Computed values

r2SCAN + SOC predicts that mobile holes (h⁺) in ordered Mg₀.₂₅Zn₀.₇₅WO₄ (P2, no. 3) has a Seebeck coefficient (1e+18 cm⁻³ doping, 300 K) of 735 uV/K, a Seebeck coefficient (1e+19 cm⁻³ doping, 300 K) of 536 uV/K, a Seebeck coefficient (1e+20 cm⁻³ doping, 300 K) of 339 uV/K and a Seebeck coefficient (1e+21 cm⁻³ doping, 300 K) of 148 uV/K. HSE06 + SOC gives conduction-band electrons in AuGaO₂ (R3̄m, no. 166) a Seebeck coefficient (1e+18 cm⁻³ doping, 300 K) of -389 uV/K, a Seebeck coefficient (1e+19 cm⁻³ doping, 300 K) of -200 uV/K and a Seebeck coefficient (1e+20 cm⁻³ doping, 300 K) of -62 uV/K. r2SCAN + SOC predicts that conduction-band electrons in RuAsP (Pmn2₁, no. 31) (remark: The undoped crystal's own electrons and holes change the coefficient by 10 μV/K or more up to 10¹⁹ per cm³ at 600 K and up to 10²⁰ at 900 K, and the second set's often at heavier doping and lower temperature too. Those values hang on the gap, and on giving electrons and holes the same relaxation time. r2SCAN usually makes a gap too narrow. HSE06 gives these bands a gap of 0.95 eV) has a Seebeck coefficient (1e+18 cm⁻³ doping, 300 K) of -518 uV/K, a Seebeck coefficient (1e+19 cm⁻³ doping, 300 K) of -324 uV/K, a Seebeck coefficient (1e+20 cm⁻³ doping, 300 K) of -150 uV/K and a Seebeck coefficient (1e+21 cm⁻³ doping, 300 K) of -41 uV/K. r2SCAN + SOC predicts that conduction-band electrons in ordered MgTe₀.₇₅S₀.₂₅ (Pmn2₁, no. 31) has a Seebeck coefficient (1e+18 cm⁻³ doping, 300 K) of -302 uV/K, a Seebeck coefficient (1e+19 cm⁻³ doping, 300 K) of -127 uV/K and a Seebeck coefficient (1e+20 cm⁻³ doping, 300 K) of -35 uV/K.